Within RPBE//rev-vdW-DF2, ZrBr4 adsorbed on Si-terminated ZrSi2(021) (axes c < a < b) (remark: the same calculation in rev-vdW-DF2 missed its lab check) is found to have a chemisorption or physisorption energy (negative if bound) of -0.05 eV and a formation energy E_f with respect to solid zirconium and gaseous HBr and H2 of -5.59 eV.

Within rev-vdW-DF2//r2SCAN+rVV10, SiH3(NMe2) adsorbed on amorphous HfO2 with 6.7 F per nm² (coverage 0.84 per nm², intact) (remark: not checked against measurements; one small patch, and a learned potential made the glass; the surface is metastable, as it has a lower form) is found to have an E_slab+ads − E_slab − E_ads,free of -1.13 eV.

Within optB88-vdW//rev-vdW-DF2, HCHO on the (10-15) surface of ruthenium (remark: the same calculation in rev-vdW-DF2 missed its lab check) is found to have a chemisorption or physisorption energy (negative if bound) of -1.79 eV and a ΔE_f (vs. CH4(g), H2O(g), H2(g)) of 0.48 eV.

Within ωB97M-V//r2SCAN+rVV10, AsH3 adsorbed on AlN(0001), with NH2 on three in four of the top Al atoms and NH3 on the rest (coverage 1.00 per nm², intact) (remark: not checked against measurements; the slab has an unscreened polarization field) is found to have an E_slab+ads − E_slab − E_ads,free of -0.25 eV.

NH3/GaN(10-10)-(OH,H) with one OH on every top Ga and one H on every top N (coverage 1.01 × 10¹⁴ cm⁻², molecular state) was studied in HSE06-D3//r2SCAN+rVV10 (remark: not checked against measurements), where its E_slab+ads − E_slab − E_ads,free equals -0.53 eV.

EtSH adsorbed on diamond(100)-(2×1), with one H on each dimer atom (coverage 0.99 × 10¹⁴ cm⁻², molecular state) was studied in ωB97M-V//r2SCAN+rVV10 (remark: not checked against measurements), where its E_slab+ads − E_slab − E_ads,free equals -0.39 eV.

Within r2SCAN+rVV10//rev-vdW-DF2, Al(C2H5)3 adsorbed on Al/Sc-terminated Al3Sc(111) precovered with 10.3 Sc per nm² (1.16 nm² cell) (remark: the same calculation in rev-vdW-DF2 missed its lab check on clean surfaces; the surface itself rearranges) is found to have a chemisorption or physisorption energy (negative if bound) of -3.29 eV and a shift in adsorption energy vs. the clean surface (positive if weaker) of -1.83 eV.

(dimethylamino)silane on clean Cu(111) (coverage 1.14 × 10¹⁴ cm⁻², molecular state) was studied in vdW-DF2 (remark: the same calculation in r2SCAN+rVV10 missed its lab check), where its E_slab+ads − E_slab − E_ads,free equals -0.49 eV.

Within HSE06-D3//r2SCAN+rVV10, SiH2(NEt2)2 adsorbed on hydroxylated α-Al2O3(0001), with 15.3 bridging OH per nm² (coverage 0.73 per nm², intact) (remark: not checked against measurements) is found to have an E_slab+ads − E_slab − E_ads,free of -0.95 eV.

Ti(OiPr)4 adsorbed on fluorinated wurtzite ZnO(10-10), with 11.9 F per nm² (coverage 0.50 × 10¹⁴ cm⁻², molecular state) was studied in HSE06-D3//r2SCAN+rVV10 (remark: not checked against measurements; the surface is metastable, as it has a lower form; a bond of the surface opens), where its E_slab+ads − E_slab − E_ads,free equals -2.20 eV.

Within r2SCAN+rVV10, bis(N,N'-diisopropylacetamidinato)nickel adsorbed on α-cristobalite SiO2(101) with 4.9 single silanols per nm² (coverage 0.61 × 10¹⁴ cm⁻², molecular state) (remark: this method missed its lab check) is found to have an E_slab+ads − E_slab − E_ads,free of -1.43 eV.

Within r2SCAN+rVV10, BCl3 adsorbed on the W(110)(2×1)-O surface with O in threefold hollows at 1/2 ML (coverage 0.88 × 10¹⁴ cm⁻², molecular state) (remark: not checked against measurements; at best metastable, as a reacted form is lower in r2SCAN+rVV10) is found to have an E_slab+ads − E_slab − E_ads,free of -1.00 eV.

Within rev-vdW-DF2//r2SCAN+rVV10, tricarbonyl(2,3-dimethylbutadiene)ruthenium adsorbed on Si(100)-(2×1), with one Cl on each dimer atom (coverage 0.85 × 10¹⁴ cm⁻², molecular state) (remark: not checked against measurements) is found to have an E_slab+ads − E_slab − E_ads,free of -0.47 eV.

Hhfac adsorbed on Ir(211) (Hhfac: hexafluoroacetylacetone (enol)) was studied in RPBE//rev-vdW-DF2 (remark: the same calculation in rev-vdW-DF2 missed its lab check), where its chemisorption or physisorption energy (negative if bound) equals -0.77 eV and its formation energy relative to H2O(g), CH4(g), HF(g) and H2(g) equals 10.56 eV.

Within rev-vdW-DF2, C6H6 on the (321) surface of molybdenum (remark: this method missed its lab check) is found to have a chemisorption or physisorption energy (negative if bound) of -2.47 eV and a reaction energy of formation from gaseous CH4 and gaseous H2 of 3.89 eV.

acetic acid adsorbed on a free monolayer of WSe2 (coverage 0.66 × 10¹⁴ cm⁻², molecular state) was studied in rev-vdW-DF2//r2SCAN+rVV10 (remark: not checked against measurements), where its E_slab+ads − E_slab − E_ads,free equals -0.27 eV.

Within RPBE//rev-vdW-DF2, Ru(CO)4 adsorbed on Ru/Si-terminated CsCl-type RuSi(110) precovered with 10.3 H per nm² (slab cell with a surface area of 0.97 nm²) (remark: the same calculation in rev-vdW-DF2 missed its lab check on clean surfaces; the layer rearranges into a higher form than its reference, and a lower one may exist; it may split as it lands) is found to have a chemisorption or physisorption energy (negative if bound) of -1.32 eV and a shift in adsorption energy vs. the clean surface (positive if weaker) of 0.53 eV.

pyrrole adsorbed on bare RuAl(110) (coverage 1.00 × 10¹⁴ cm⁻², molecular state) was studied in rev-vdW-DF2 (remark: the same calculation in r2SCAN+rVV10 missed its lab check), where its E_slab+ads − E_slab − E_ads,free equals -1.63 eV.

Rh(acac)(CO)2 adsorbed on Al/Rh-terminated RhAl(110) (acac: acetylacetonate) was studied in rev-vdW-DF2 (remark: this method missed its lab check), where its chemisorption or physisorption energy (negative if bound) equals -2.77 eV and its formation energy referenced to solid Rh and gas-phase CH4, H2O and H2 equals 6.96 eV.

Within RPBE//rev-vdW-DF2, H2 adsorbed on the N(CH3)2-precovered Al-terminated θ-CuAl2(001) surface (4.8 N(CH3)2/nm²) (slab cell with a surface area of 1.46 nm²) (remark: the same calculation in rev-vdW-DF2 missed its lab check on clean surfaces; the surface itself rearranges; the search may have missed a lower arrangement of the layer) is found to have a chemisorption or physisorption energy (negative if bound) of 0.01 eV and a shift in adsorption energy vs. the clean surface (positive if weaker) of 0.00 eV.

Within optB88-vdW//rev-vdW-DF2, C2H2 on CHC/Rh(111) at a precoverage of 3.0 CHC/nm² (slab cell with a surface area of 1.01 nm²) (remark: the same calculation in rev-vdW-DF2 missed its lab check on clean surfaces) is found to have a chemisorption or physisorption energy (negative if bound) of -2.54 eV and a shift in adsorption energy vs. the clean surface (positive if weaker) of 0.18 eV.

GeH4 adsorbed at the hydroxylated (001) surface of anatase TiO2, with a terminal OH density of 4.7 nm⁻² (coverage 0.78 × 10¹⁴ cm⁻², molecular state) was studied in rev-vdW-DF2//r2SCAN+rVV10 (remark: not checked against measurements; the real surface's reconstruction is left out), where its E_slab+ads − E_slab − E_ads,free equals -0.21 eV.

MoO2Cl2 over fluorinated β-Ga2O3(010) bearing F at 2.9 nm⁻² in terminal and 8.7 nm⁻² in bridging sites (coverage 0.73 × 10¹⁴ cm⁻², molecular state) was studied in RPBE-D3//r2SCAN+rVV10 (remark: not checked against measurements; the surface is metastable, as it has a lower form), where its E_slab+ads − E_slab − E_ads,free equals -0.97 eV.

Within RPBE-D3//r2SCAN+rVV10, SiMe4 adsorbed on hydroxylated rutile SnO2(110), with 4.7 terminal OH and 4.7 bridging OH per nm² (coverage 0.78 × 10¹⁴ cm⁻², molecular state) (remark: not checked against measurements; depends on the slab's thickness) is found to have an E_slab+ads − E_slab − E_ads,free of -0.41 eV.